HfSTe, neutral Hf vacancy in a sheet, 36-atom cell, from the pure elements
functional: SevenNet-0 (machine-learned potential)
formation energy: 3.45 eV

InGa2Al3N6 (space group Cm), neutral N vacancy (site 2 of 6), 36-atom cell, from the pure elements
functional: PBE
formation energy: 4.37 eV

W2MoSi6 (space group No. 12), neutral silicon vacancy defect (next to 5 Si and 5 W), relative to the pure elements, supercell of 27 atoms
functional: PET-OMat-S (machine-learned potential)
formation energy: 2.29 eV

cubic perovskite LiBaF3, neutral lithium self-interstitial, relative to the pure elements, supercell of 40 atoms
functional: WC
remark: doubtful: it includes the strain energy of another functional's geometry
formation energy: 3.51 eV

B3 AlSb, neutral antimony-on-aluminum antisite, supercell of 32 atoms, under antimony-rich conditions
functional: PBEsol
formation energy: 1.45 eV

marcasite-type RuSb2 (space group Pnnm), neutral N interstitial, 24-atom cell, Ru-rich
functional: r2SCAN
remark: doubtful: it includes the strain energy of another functional's geometry
formation energy: 2.83 eV

WMoGe2Si2 (space group No. 8), neutral tungsten-on-molybdenum antisite, relative to the pure elements, supercell of 36 atoms
functional: PBE
formation energy: 0.55 eV

In2AlP3 (space group No. 156), neutral aluminum vacancy defect, relative to the pure elements, supercell of 24 atoms
functional: SevenNet-l3i5 (machine-learned potential)
formation energy: 3.88 eV

SnSi3 (space group No. 156), neutral silicon vacancy defect (next to 4 Si), supercell of 36 atoms, under silicon-rich conditions
functional: PBEsol
remark: doubtful
formation energy: 0.76 eV

LiIn (space group No. 221), neutral interstitial nitrogen atom, supercell of 32 atoms, under lithium-rich conditions
functional: SCAN
remark: doubtful: it includes the strain energy of another functional's geometry
formation energy: 1.02 eV

WMoSe4 (space group No. 187), neutral molybdenum-on-selenium antisite (next to 3 W), relative to the pure elements, supercell of 24 atoms
functional: optB88-vdW
remark: doubtful: it includes the strain energy of another functional's geometry
formation energy: 4.79 eV

In2Si2O7 (space group No. 12), neutral oxygen vacancy defect (site 2 of 3), relative to the pure elements, supercell of 33 atoms
functional: MACE-MPA-0 (machine-learned potential)
formation energy: 5.48 eV

ScInSi2O7 (space group No. 5), neutral indium self-interstitial, relative to the pure elements, supercell of 33 atoms
functional: PBE
remark: doubtful: it includes the strain energy of another functional's geometry
formation energy: 4.83 eV

Cd2AsP3 (space group No. 5), neutral interstitial hydrogen atom, relative to the pure elements, supercell of 24 atoms
functional: PBE
remark: doubtful: it includes the strain energy of another functional's geometry
formation energy: 1.30 eV

GeIn2Te4, neutral tellurium vacancy defect (6-fold site) in a sheet, relative to the pure elements, supercell of 28 atoms
functional: LDA
remark: doubtful: it includes the strain energy of another functional's geometry
formation energy: 1.34 eV

W2MoS4Se2, neutral selenium-on-tungsten antisite (next to 4 S and 2 Se) in a sheet, relative to the pure elements, supercell of 27 atoms
functional: PET-OMat-S (machine-learned potential)
formation energy: 5.31 eV

In6P4SbAs (space group No. 21), neutral indium vacancy defect (next to 4 P), relative to the pure elements, supercell of 24 atoms
functional: AM05
remark: doubtful: it includes the strain energy of another functional's geometry
formation energy: 3.90 eV

SnGeO4 (space group No. 65), neutral oxygen vacancy defect (next to 1 Ge and 2 Sn), relative to the pure elements, supercell of 24 atoms
functional: PBEsol
formation energy: 3.86 eV

LaBN2 (space group P-1), neutral B vacancy (site 1 of 3), 24-atom cell, from the pure elements
functional: MACE-MPA-0 (machine-learned potential)
formation energy: 5.10 eV

orthorhombic WP, neutral tungsten vacancy defect, supercell of 32 atoms, under phosphorus-rich conditions
functional: PBE
formation energy: 0.19 eV

Si2GeN4 (space group No. 11), neutral silicon vacancy defect (site 1 of 2), relative to the pure elements, supercell of 28 atoms
functional: MACE-MPA-0 (machine-learned potential)
formation energy: 11.47 eV

PdAu (space group No. 166), neutral gold vacancy defect, supercell of 32 atoms, under gold-rich conditions
functional: PBE
remark: doubtful: it includes the strain energy of another functional's geometry
formation energy: 0.83 eV

GeSi3O8 (space group No. 10), neutral silicon vacancy defect (site 1 of 2), relative to the pure elements, supercell of 48 atoms
functional: PBE
remark: doubtful: it includes the strain energy of another functional's geometry
formation energy: 13.72 eV

CdZn4SSe4 (space group No. 8), neutral selenium self-interstitial, relative to the pure elements, supercell of 30 atoms
functional: MACE-MPA-0 (machine-learned potential)
formation energy: 1.52 eV

InGaP2 (space group P3m1), neutral P vacancy (next to 4 In), 32-atom cell, from the pure elements
functional: PET-OMat-S (machine-learned potential)
formation energy: 1.86 eV

Pb3Si2C (space group No. 119), neutral lead-on-silicon antisite, relative to the pure elements, supercell of 30 atoms
functional: MACE-MPA-0 (machine-learned potential)
formation energy: 0.13 eV

NiSi2 (space group No. 225), neutral nickel vacancy defect, supercell of 24 atoms, under silicon-rich conditions
functional: MACE-MPA-0 (machine-learned potential)
formation energy: 1.26 eV

Th2SiGe (space group No. 26), neutral germanium self-interstitial, relative to the pure elements, supercell of 32 atoms
functional: r2SCAN
formation energy: 1.97 eV

SnSi7 (space group No. 6), neutral silicon vacancy defect (site 5 of 14), supercell of 32 atoms, under tin-rich conditions
functional: revPBE
remark: doubtful: it includes the strain energy of another functional's geometry
formation energy: 1.85 eV

Ti6Ni16Ge7 (space group Fm-3m), neutral Ge vacancy (site 2 of 2), 29-atom cell, from the pure elements
functional: PBEsol
formation energy: 2.55 eV

Pt5Rh3 (space group No. 139), neutral platinum vacancy defect (next to 8 Pt and 4 Rh), -0.5% biaxial (001) strain, 32-atom supercell, Rh-rich conditions
functional: PET-OMAD-S (machine-learned potential)
formation energy: 1.19 eV

Cu2InGaO4 (space group No. 12), neutral indium vacancy defect, relative to the pure elements, supercell of 32 atoms
functional: SevenNet-0 (machine-learned potential)
formation energy: 4.21 eV